Calculated properties

Q: What does r2SCAN give for CeCd2 (P6/mmm)?
A: The average QTAIM charge of Ce is 1.14 e and the average QTAIM charge of Cd is -0.57 e.

Q: What does r²SCAN+U give for FeIn2SbO7 (Imma)?
A: The hole effective mass along a is 2.1 m_e, the hole eff. mass (b direction) is 2.4 m_e and the effective hole mass along the crystallographic c axis is 49 m_e.

Q: What does HSE06 give for Li2UBr6 (P-31c)?
A: The calculated min. direct gap is 3.04 eV.

Q: What does r2SCAN give for CmCl3 (P63/m)?
A: The Cm spin moment magnitude (with SOC) is 6.61 μ_B.

Task: estimate the r²SCAN+U result for SrCrF5 (P21/c).
Answer: heat of formation -3.55 eV atom⁻¹

Task: estimate the r2SCAN result for K2NaAg3(CN)6 (P-31m).
Answer: conduction-band density-of-states effective mass 0.80 m_e, N_c at room temperature 1.8e+19 per cm³, energy offset of the second conduction band from the first 1.14 eV, hole effective mass m_h* 3.0 m_e, hole density-of-states effective mass 5.2 m_e and effective density of states at the valence band edge at room temperature 3e+20 per cm³

Q: What does r2SCAN give for LaFeGa4 (Pmma)?
A: The avg. Bader vol. (La) is 22.5 Å^3, the avg. Bader vol. (Fe) is 14.4 Å^3 and the avg. Bader vol. (Ga) is 18.4 Å^3.

Q: What does r²SCAN shifted to the HSE06 gap give for polonium dioxide (Fm-3m)?
A: The n(0) is 2.61, the high-frequency dielectric constant is 6.84, the refractive index at a wavelength of 589 nm is 2.74, the Abbe number V_d is 17, the photon energy hν at the 1 per micron onset of direct absorption is 4.19 eV and the calculated absorption onset relative to the band gap is 1.61 eV.

Q: What does r²SCAN+rVV10 give for RbPuSn2F8 (P2/m)?
A: The m_e* along b is 12 m_e.

Q: What does r2SCAN give for Sr2Rh4AgSb3 (P-4m2)?
A: The heat of formation is -0.66 eV atom⁻¹.

Q: What does r2SCAN give for Th3SnN3 (C2/m)?
A: The bulk modulus −V(∂P/∂V) is 106 GPa.

Task: estimate the r2SCAN result for Nd3Si2S8I (C2/c).
Answer: electron effective mass 1.70 m_e

Task: estimate the r²SCAN+rVV10 result for Cs2HfCl4F2 (C2/m).
Answer: heat of formation -2.84 eV atom⁻¹

Task: estimate the r2SCAN result for Ni2PdPt2 (C2/m).
Answer: C11 278 GPa, C12 191 GPa, C13 146 GPa, C22 287 GPa, C23 162 GPa and C33 354 GPa

Q: What does r2SCAN give for Mg2ZnSn2 (Ibam)?
A: The C_abs/V of a small sphere in water (400–700 nm) is 8.8 μm²/μm³ and the C_abs/V of a small sphere in water (700–1350 nm) is 4.8 μm²/μm³.

Q: What does r2SCAN give for KIO3 (R3)?
A: The conduction-band effective mass parallel to the ab plane is 0.67 m_e and the electron effective mass m_e* along the c direction is 0.66 m_e.